H interstitial in low-density amorphous InGaZnO4 (5.24 g/cm³), q = +1, H attached to an O that binds Zn at 2.12 Å, In at 2.25 Å and In at 2.40 Å, with the second-nearest O 2.13 Å from H; r²SCAN (remark: a learned potential made the glass; this method's wavenumbers just missed their lab check); calculated harmonic O-H stretch frequency: 3645 cm-1; d(O–H): 0.970 Å; H Bader charge: 0.59 e